Simulation summary

Al4AsO3 (space group I4/mmm) by DFT (PBEsol) → V/N 13.2 Å3/atom
Al3Cu4Ir (space group P3m1) by DFT (PBEsol) → intrinsic resistivity at 300 K 15.9 micro-ohm cm
Sr2AlNbO6 (space group Fm-3m), -1% biaxial strain in the (001) plane by DFT (PBEsol) → lowest q = 0 optical phonon frequency ν_opt (minus sign if imaginary) -66.78 cm-1
InBi2O4Br (space group P4/mmm) by hybrid DFT (HSE06) → heat of formation -1.28 eV/atom